Computed values

Formula & Space group & Theory & Remark & Result & expt. \\
\hline
Sr4Nb3O10 & I4/mmm & r²SCAN & - & absorption of a small sphere in water (400 to 700 nm) 6.5 μm²/μm³; absorption of a small sphere in water (700 to 1350 nm) 51 μm²/μm³ & - \\
Tb$_{2}$Ni$_{12}$P$_{7}$ & #174 & r²SCAN & metallic, and in good metals electrons carry most of the heat & bulk over shear modulus 2.34; longitudinal sound speed 6.03 km/s; transverse sound speed 3.15 km/s; mean sound speed 3.52 km/s; Debye temperature 455 K; minimum lattice thermal conductivity 1.3 W/(m K) & - \\
Ni$_{3}$Ga & #194 & r²SCAN & - & computed band gap 0.00 eV & Ni3Ga (Cu3Au type, Pm-3m): band gap = 0 eV (a metal, no gap) \\
MgPdPtCu & #47 & r²SCAN & - & unscreened plasma energy of free electrons 6.45 eV; least unscreened plasma energy over polarisations 6.12 eV; plasmonic quality −ε1/ε2 at 633 nm 0.09; sunlight absorbed by an opaque piece 36 %; daylight through a 10 nm film 21 %; width of hyperbolic range 0.00 eV & - \\